Calculated properties

The etch step (*O)SiF3 + H2(g) → *OH + SiHF3(g) (H2 breaking the last Si-O back bond; once the site has reacted with 2 HF) on a-SiO2 surface with OH coverage of 4.1 nm⁻² (initial coordination shell of the reacting Si: 3 F at 1.56, 1.57 and 1.57 Å plus 1 O at 1.60 Å, scissile bond 1.60 Å, supercell area 1.45 nm²) was studied in r2SCAN+rVV10 (remark: one patch of a glass that a learned potential made; one site of one small amorphous model; the surface is metastable, as it has a lower form), where its vacuum-aligned HOMO level of the starting slab equals -8.19 eV, its lowest unoccupied level of the slab relative to the vacuum level before reaction equals -1.76 eV and its change in the slab's outward dipole per simulation cell on going from the unreacted surface to the saddle point equals -0.34 e Å.
the clean p(2×2)-reconstructed Ge(100) surface with asymmetric (buckled) dimers after uptake of 1.6 H atoms/nm² (lateral cell area of 1.28 nm²) was studied in HSE06//r2SCAN+rVV10 (remark: r2SCAN+rVV10 missed its lab check on level shifts), where its highest occupied energy level of the slab with respect to vacuum equals -5.08 eV and its E_LUMO − E_vac of the slab equals -4.26 eV.
Within r2SCAN+rVV10, the etch step (*Ge)(*GeH)(*Si)Si(OH) + H2O(g) → (*GeH)(*Si)Si(OH)2 + *GeH (H2O breaking the Si-Ge back bond) on Si0.5Ge0.5(100) with Si–OH and Ge–H on every dimer, alternating between the two sides of the row (reactant geometry at Si: r(Si–O) = 1.66, r(Si–Si) = 2.36, r(Si–Ge) = 2.39 and 2.47 Å, scissile bond 2.39 Å, A_cell = 1.22 nm²) (remark: its k-points omit Γ, so the gap may be too wide; one random arrangement of the alloy) is found to have a vacuum-aligned HOMO level of the starting slab of -4.72 eV and a lowest unoccupied level of the slab relative to the vacuum level before reaction of -3.24 eV.
The etch step Cl2(g) → Cl (on 1 N) + Cl (on 1 Si), with the surface's N-Si parted (Cl2 breaking its Cl-Cl bond) on clean β-Si3N4(10-10) surface (periodic slab with a lateral area of 1.32 nm²) was studied in r2SCAN+rVV10, where its vacuum-aligned HOMO level of the starting slab equals -5.13 eV, its lowest unoccupied level of the slab relative to the vacuum level before reaction equals -3.27 eV and its outward dipole moment of the cell with the products adsorbed, relative to the unreacted surface equals 0.05 e Å.
A neutral S atom on C's site in hydrogen-covered (000-1) surface of 4H-SiC (periodic cell with a 0.98 nm² cross section) was studied in r2SCAN+rVV10 (remark: its k-points omit Γ, so the gap may be too wide; the dopant has lost some of that site's bonds), where its highest occupied level of the slab (with S in the top atomic layer, relative to vacuum) equals -4.46 eV and its lowest unoccupied level of the slab (with S in the top atomic layer, relative to vacuum) equals -1.86 eV.
The etch step (*Si)2(*SiCl)Si• + CF3I(g) → (*Si)2(*SiCl)SiI + CF3(g) (the dangling bond taking I from CF3I) on (2×1) Si(100) with one chlorine atom chemisorbed on each atom of the surface dimers (periodic slab with a lateral area of 1.18 nm²) was studied in r2SCAN+rVV10 (remark: its k-points omit Γ, so the gap may be too wide), where its vacuum-aligned HOMO level of the starting slab equals -6.04 eV, its lowest unoccupied level of the slab relative to the vacuum level before reaction equals -4.92 eV, its highest occupied energy level of the slab relative to vacuum after the reaction step and removal of any gaseous product equals -6.11 eV and its position of the slab's lowest empty electronic level after the step and loss of any gaseous product (vacuum level set to zero) equals -4.61 eV.
bare GaAs(110) following chlorine adsorption, 11.8 × 10¹⁴ cm⁻² Cl added (lateral cell area of 1.35 nm²) was studied in HSE06//r2SCAN+rVV10 (remark: a rebuilt layer, which a real surface needn't reach; r2SCAN+rVV10 missed its lab check on level shifts), where its highest occupied energy level of the slab with respect to vacuum equals -6.53 eV and its E_LUMO − E_vac of the slab equals -5.08 eV.
Within r2SCAN+rVV10, initially adsorbate-free monoclinic HfO2(-111) after uptake of 1.5 HF per nm² (lateral cell area of 1.31 nm²) is found to have a highest occupied energy level of the slab with respect to vacuum of -6.83 eV and an E_LUMO − E_vac of the slab of -2.34 eV.
Within r2SCAN+rVV10, the originally adsorbate-free (111) facet of bixbyite In2O3 after an uptake of 1.7 HCl per nm² (lateral cell area of 1.78 nm²) is found to have a highest occupied energy level of the slab with respect to vacuum of -6.44 eV and an E_LUMO − E_vac of the slab of -4.99 eV.
Within r2SCAN+rVV10, the etch step *NH2 + *NH → *N + NH3(g) (NH3 forming from NH2 and a neighbouring NH; once the site has reacted with 3 HCl) on adsorbate-free GaN(10-10) (periodic slab with a lateral area of 0.99 nm²) (remark: the initial surface may have a lower form) is found to have a vacuum-aligned HOMO level of the starting slab of -6.98 eV and a lowest unoccupied level of the slab relative to the vacuum level before reaction of -4.90 eV.
A neutral In atom on Al's site in bare AlN(11-20) (periodic cell with a 1.07 nm² cross section) was studied in r2SCAN+rVV10 (remark: its k-points omit Γ, so the gap may be too wide), where its highest occupied level of the slab (with In in the top atomic layer, relative to vacuum) equals -5.93 eV, its lowest unoccupied level of the slab (with In in the top atomic layer, relative to vacuum) equals -3.05 eV, its highest occupied level of the slab (with In in the second atomic layer, relative to vacuum) equals -6.11 eV and its lowest unoccupied level of the slab (with In in the second atomic layer, relative to vacuum) equals -2.25 eV.
A full inhibitor layer of butylsilane (bound by SiH3(nBu) + H* → SiC4H11* + H2) on a-Al2O3 with a surface OH coverage of 7.2 per nm² (1.11 nm² supercell, coverage of 2.7 molecules/nm²) was studied in r2SCAN+rVV10 (remark: one patch of a glass that a learned potential made; sensitive to the site; the slab has a lower form), where its vacuum-aligned highest occupied level of the slab equals -6.64 eV and its E_CBM − E_vac of the slab equals -2.29 eV.